{"compound": "β-Si3N4(0001) surface with 6.0 NH2/nm² and 6.0 NH/nm²", "system": "reaction N-SiH2Cl* + NH3 + NH3 → N-SiH2(NH2)* + NH3·HCl (co-reactant's ligand exchange; following N-H* + SiH2Cl2 → N-SiH2Cl* + HCl; the grafted Si is bonded to one NH of the surface), 1.50 nm² cell", "method": "transition-state theory on ωB97M-V//r²SCAN+rVV10", "remark": "r2SCAN+rVV10 missed its lab check on barriers; the products lie above the transition state; this method's largest rise lies between other states", "log10 of the rate constant of crossing the barrier in s⁻¹ (from the adsorbed state, 100 °C)": 7.5, "log10 of the rate constant of crossing the barrier in s⁻¹ (from the adsorbed state, 200 °C)": 8.5, "log10 of the rate constant of crossing the barrier in s⁻¹ (from the adsorbed state, 300 °C)": 9.1, "log10 of the rate constant of crossing the barrier in s⁻¹ (from the adsorbed state, 400 °C)": 9.6}
{"compound": "α-cristobalite SiO2(101) with single silanols (one OH per surface Si) at 4.9 per nm²", "system": "reaction O-H* + Ni(dmamp)2 → O-Ni(dmamp)* + Hdmamp (first ligand exchange; dmamp = 1-dimethylamino-2-methyl-2-propoxo), 1.63 nm² cell", "method": "transition-state theory on ωB97M-V//r²SCAN+rVV10", "remark": "r2SCAN+rVV10 missed its lab check on barriers; a higher saddle may lie on the way; a lower path may exist; a spin crossing wasn't calculated; the products lie above the transition state", "log10 of the rate constant of crossing the barrier in s⁻¹ (from the adsorbed state, 100 °C)": 9.3, "log10 of the rate constant of crossing the barrier in s⁻¹ (from the adsorbed state, 200 °C)": 10.1, "log10 of the rate constant of crossing the barrier in s⁻¹ (from the adsorbed state, 300 °C)": 10.6, "log10 of the rate constant of crossing the barrier in s⁻¹ (from the adsorbed state, 400 °C)": 11.0}
{"compound": "clean Ge(001)-(2×1) apart from the reaction site", "system": "reaction Si2H5* → SiH2* + SiH3* (decomposition of an adsorbed fragment; the group's SiH3 moves to a surface Ge atom that is three or more bonds from its site, and its Si atom bonds to a surface Ge atom that is two bonds from its site) at the two atoms of one dimer (Ge-Si2H5 and Ge-H), 2.56 nm² cell", "method": "transition-state theory on rev-vdW-DF2//r²SCAN+rVV10", "remark": "r2SCAN+rVV10 missed its lab check on barriers; a higher saddle may lie on the way; a lower path may exist; a state with two lone dangling bonds may have a lower, spin-polarized form; other bonds change too; the reference surface relaxed to a lower form", "log10 of the rate constant of crossing the barrier in s⁻¹ (300 °C)": -4.6, "log10 of the rate constant of crossing the barrier in s⁻¹ (400 °C)": -2.1, "log10 of the rate constant of crossing the barrier in s⁻¹ (500 °C)": -0.2}
{"compound": "GaN(0001) with co-adsorbed H on surrounding sites", "system": "reaction NH3(g) + CH3* → NH2* + CH4(g) (exchange with a surface group; the molecule's H atom bonds to the surface group's C atom, and the rest of the molecule stays on the surface) at a surface Al atom next to Ga, H on three top atoms in four, a neighbouring Ga bears H, 1.05 nm² cell", "method": "transition-state theory on r²SCAN+rVV10", "remark": "not checked against measurements", "log10 of the rate constant of crossing the barrier in s⁻¹ (from the adsorbed state, 700 °C)": 7.3, "log10 of the rate constant of crossing the barrier in s⁻¹ (from the adsorbed state, 900 °C)": 8.2, "log10 of the rate constant of crossing the barrier in s⁻¹ (from the adsorbed state, 1100 °C)": 8.9}
{"compound": "clean Al-adatom-reconstructed AlN(000-1)-2×2", "system": "reaction AlCl3(g) → AlCl2* + Cl* (dissociative adsorption; AlCl2 goes to the N rest atom and Cl to the Al adatom) at an adatom and the nearest rest atom (bare Al and bare N), 1.00 nm² cell", "method": "transition-state theory on RPBE//r²SCAN+rVV10", "remark": "r2SCAN+rVV10 missed its lab check on barriers", "log10 of the rate constant of crossing the barrier in s⁻¹ (from the adsorbed state, 1100 °C)": 11.9, "log10 of the rate constant of crossing the barrier in s⁻¹ (from the adsorbed state, 1350 °C)": 12.2, "log10 of the rate constant of crossing the barrier in s⁻¹ (from the adsorbed state, 1600 °C)": 12.3}
{"compound": "hydroxylated α-Al2O3(0001) with 5.1 terminal and 5.1 bridging OH per nm²", "system": "reaction O-H* + ZrCl4 → O-ZrCl3* + HCl (first ligand exchange), 1.37 nm² cell", "method": "transition-state theory on HSE06-D3(BJ)//r²SCAN+rVV10", "remark": "r2SCAN+rVV10 missed its lab check on barriers; other bonds change too; the products lie above the transition state", "log10 of the rate constant of crossing the barrier in s⁻¹ (from the adsorbed state, 100 °C)": -2.3, "log10 of the rate constant of crossing the barrier in s⁻¹ (from the adsorbed state, 200 °C)": 0.7, "log10 of the rate constant of crossing the barrier in s⁻¹ (from the adsorbed state, 300 °C)": 2.6, "log10 of the rate constant of crossing the barrier in s⁻¹ (from the adsorbed state, 400 °C)": 4.0}
{"compound": "2×1-reconstructed Si(100) surface with each dimer atom capped by a single hydrogen atom", "system": "reaction Si-H* + AlCl3 → Si-Cl* + AlHCl2 (ligand's swap with surface hydrogen), 1.18 nm² cell", "method": "transition-state theory on HSE06-D3(BJ)//r²SCAN+rVV10 with a ωB97M-V cluster correction", "remark": "not checked against measurements; the products lie above the transition state", "log10 of the rate constant of crossing the barrier in s⁻¹ (from the adsorbed state, 300 °C)": 4.5, "log10 of the rate constant of crossing the barrier in s⁻¹ (from the adsorbed state, 400 °C)": 5.6}
{"compound": "hydroxylated hexagonal La2O3(0001), with 10.0 OH per nm²", "system": "reaction O-H* + O-AlMe2* → (O)2AlMe* + CH4 (later ligand exchange; following O-H* + AlMe3 → O-AlMe2* + CH4; the grafted Al is bonded to one O and one OH of the surface), 1.20 nm² cell", "method": "transition-state theory on ωB97M-V//r²SCAN+rVV10", "remark": "r2SCAN+rVV10 missed its lab check on barriers; may be largely strain; other bonds change too", "log10 of the rate constant of crossing the barrier in s⁻¹ (100 °C)": -4.6, "log10 of the rate constant of crossing the barrier in s⁻¹ (200 °C)": -1.0, "log10 of the rate constant of crossing the barrier in s⁻¹ (300 °C)": 1.3, "log10 of the rate constant of crossing the barrier in s⁻¹ (400 °C)": 2.9}